Computed values

Rb2Al2BiAsH2 in #6 (-2.4% uniaxial strain along [010], other dimensions held) was studied in N12-SX, where its computed band-gap energy equals 2.14 eV.
WSnTe4 in #8 was studied in optB88-vdW, where its computed band-gap energy equals 0.00 eV.
Within HSE06+D3, C2H9N4O4Bi in #9 is found to have a computed band-gap energy of 4.88 eV.
Cs2Lu2Bi2S in #139 (+1.6% uniaxial strain along [100]) was studied in DFT-PBEsol, where its computed band-gap energy equals 0.00 eV.
Within DFT-HSE06, EuNi2In2 in C2/m is found to have a computed band-gap energy of 0.00 eV.
Within HISS, NiRh7Pd2 in #5 (+1.6% biaxial strain in the (001) plane) is found to have a computed band-gap energy of 0.00 eV.
Within DFT-PBEsol, calcite-type iron borate (+1% uniaxial strain along [0001]) is found to have a computed band-gap energy of 0.62 eV.
Within DFT-HSE06, Sr2LuFeO6 in #225 (-2% biaxial strain in the (001) plane) (remark: not the ground state) is found to have a computed band-gap energy of 1.67 eV.
Pb2CPNIBr in Pm was studied in DFT-HSE06, where its computed band-gap energy equals 2.42 eV.
Mg4ZnCdO6 in #5 (+1% uniaxial strain along [010]) was studied in DFT-PBEsol, where its computed band-gap energy equals 1.95 eV.
TiCrP in #189 (+2.4% biaxial strain in the (0001) plane) was studied in DFT-HSE06, where its computed band-gap energy equals 0.00 eV.
Within optPBE-vdW, InGa6N4As3 in R3m (+0.5% biaxial strain in the (0001) plane) is found to have a computed band-gap energy of 0.00 eV.